[r²SCAN] ZrNi7 intermetallic [P-6m2], using the NbNi7 cell parameters: C13 = 170.5 GPa, C33 = 367.8 GPa, C44 = 62.47 GPa, largest atomic spin magnetic moment = 0.624 μ_B, Voigt-Reuss-Hill Poisson ratio ν_VRH = 0.367, v_L (polycrystal) = 5.883 km s⁻¹
[WC] Ca3SeO6 [R-3]: C13 = 54.71 GPa, C33 = 200.1 GPa, C44 = 43.73 GPa, Voigt-Reuss-Hill Poisson ratio ν_VRH = 0.298, v_L (polycrystal) = 6.814 km s⁻¹, isotropic aggregate V_S = 3.653 km s⁻¹
[GGA-PBEsol] Nb2Co2GaBi intermetallic [I-42d]: C13 = 101.2 GPa, C33 = 293.8 GPa, C44 = 70.94 GPa, Voigt-Reuss-Hill Poisson ratio ν_VRH = 0.291, v_L (polycrystal) = 5.330 km s⁻¹, isotropic aggregate V_S = 2.895 km s⁻¹
[r²SCAN] rubidium potassium copper arsenide RbK2Cu3As2 [R-3m]: C13 = 19.85 GPa, C33 = 49.47 GPa, C44 = 18.60 GPa, Voigt-Reuss-Hill Poisson ratio ν_VRH = 0.278, v_L (polycrystal) = 3.316 km s⁻¹, isotropic aggregate V_S = 1.838 km s⁻¹
[GGA-PBEsol] Fe5Ga [P4/mmm]: C13 = 150.2 GPa, C33 = 240.5 GPa, C44 = 121.0 GPa, largest atomic spin magnetic moment = 2.277 μ_B, Voigt-Reuss-Hill Poisson ratio ν_VRH = 0.285
[r²SCAN] LaSrO2Br [I4mm]: C13 = 15.52 GPa, C33 = 49.42 GPa, C44 = 0.99 GPa, Voigt-Reuss-Hill Poisson ratio ν_VRH = 0.356
[GGA-PBEsol] SrSn2Te3 [P-3m1]: C13 = 33.82 GPa, C33 = 65.18 GPa, C44 = 40.93 GPa, Voigt-Reuss-Hill Poisson ratio ν_VRH = 0.254, v_L (polycrystal) = 3.586 km s⁻¹, isotropic aggregate V_S = 2.058 km s⁻¹
[GGA-PBEsol] silver cadmium aluminum telluride AgCd2AlTe4 [I-42m]: C13 = 38.95 GPa, C33 = 56.98 GPa, C44 = 21.41 GPa, Voigt-Reuss-Hill Poisson ratio ν_VRH = 0.345, v_L (polycrystal) = 3.422 km s⁻¹, isotropic aggregate V_S = 1.663 km s⁻¹